DFT-PBEsol predicts that the band of the Mo-C stretch of CH2 bonded to C and Mo (one mode per cell) at the reacting site after the step O-MoCl4* + BEt3 → O-MoEtCl3* + BEt2Cl (earlier: MoCl5 binds at O-H and loses Cl as HCl) on α-cristobalite SiO2(101) with a single-silanol density of 4.9 nm⁻² (1.6 nm² cell) (remark: not checked against measurements; the product may have lower forms) has an infrared band strength per cell for out-of-plane polarisation of 8.3 km/mol.
r²SCAN+rVV10 predicts that the band of the N-H stretch of hydrogen-bonded NH2 bonded to Hf and Si (one mode per cell) at the reacting site after the step N-H* + HfCl4 → N-HfCl3* + HCl on β-Si3N4(10-10) with NH2 and NH coverages of 4.5 and 4.5 nm⁻² (1.3 nm² cell) (remark: not checked against measurements; the product may have lower forms) has an infrared band strength per cell for out-of-plane polarisation of 0.2 km/mol.
DFT-PBEsol gives the band of the symmetric Mo-O stretch of O bonded to Hf and Mo (mixed with the bend of OH bonded to two Hf; 2 modes per cell) at the reacting site after the step O-H* + MoO2Cl2 → O-MoO2Cl* + HCl on amorphous HfO2 surface carrying 6.7 × 10¹⁴ OH/cm² (1.2 nm² cell) (remark: not checked against measurements; one small patch, and a learned potential made the glass; the product may have lower forms; rough, from few k-points) an IR band intensity per simulation cell (sum over both field directions parallel to the surface) of 380 km/mol.
rev-vdW-DF2 predicts that the band of the bend of SiH bonded to two Ge and Si (the lower in wavenumber of 2 such; one mode per cell) at the reacting site after the step SiH2* → SiH* + H* (bridging neighbouring atoms of two dimers in one row (Ge and Ge)) on otherwise unpassivated Si(001)-2×1 surface (2.4 nm² cell) (remark: not checked against measurements; the product may have lower forms) has an infrared band strength per cell for out-of-plane polarisation of 0.0 km/mol.
rev-vdW-DF2 predicts that the band of the O-H stretch of hydrogen-bonded OH bonded to two Al and Zn (the lower in wavenumber of 2 such; one mode per cell) at the reacting site after the step O-SiMe3* + ZnEt2 → O-ZnEt* + SiMe3Et (earlier: SiMe3(NMe2) binds at O-H and loses NMe2 as HNMe2) on OH-terminated α-Al2O3(0001) with 15.3 bridging OH nm⁻² (1.4 nm² cell) (remark: not checked against measurements; the product may have lower forms) has an infrared band strength per cell for out-of-plane polarisation of 1.4 km/mol.
DFT-PBEsol gives the band of the O-H stretch of weakly hydrogen-bonded OH bonded to two Zn (one mode per cell) at the reacting site after the step O-H* + O-AlCl2* → (O)2AlCl* + HCl (earlier: AlCl3 monomer binds at O-H and loses Cl as HCl) on amorphous InGaZnO4 surface carrying 6.9 × 10¹⁴ OH/cm² (1.2 nm² cell) (remark: not checked against measurements; one small patch, and a learned potential made the glass; other bonds also changed, which the equation doesn't show; the product may have lower forms; rough, from few k-points) an IR band intensity per simulation cell (sum over both field directions parallel to the surface) of 66 km/mol.
DFT-PBEsol predicts that the band of the skeletal bend at N bonded to two C and two Ir (mixed with the antisymmetric Ir-N stretch of N bonded to two C and two Ir; skeletal bend at Ir bonded to 9 Ir and N; the lower in wavenumber of 2 such; one mode per cell) at the reacting site after the step SiMe3* → SiMe2* + Me* (earlier: SiMe3(NMe2) dissociates at its bond to NMe2) on bare Ir(111) (1.0 nm² cell) (remark: not checked against measurements; the product may have lower forms) has an infrared band strength per cell for out-of-plane polarisation of 0.0 km/mol.
r²SCAN+rVV10 gives the band of the N-N stretch of NH2 bonded to Mo and N (mixed with the wag of NH2 bonded to Mo and N; one mode per cell) at the reacting site after the step N2H4 → NHNH2* + H* (N2H4 dissociates at a bond to H) on Mo(110)-(2×1)-O with O in threefold hollows at half-monolayer coverage (1.1 nm² cell) (remark: not checked against measurements; the product may have lower forms) an infrared band strength per cell for out-of-plane polarisation of 11 km/mol.
DFT-PBEsol predicts that the band of the C-H stretch of CH bonded to two C and Ru (the lower in wavenumber of 2 such; 4 modes per cell) at the reacting site after the step RuCp2 → Ru(C5H5)* + C5H5* on bare ruthenium (0001) substrate (1.0 nm² cell) (remark: not checked against measurements; the product may have lower forms) has an infrared band strength per cell for out-of-plane polarisation of 0.9 km/mol.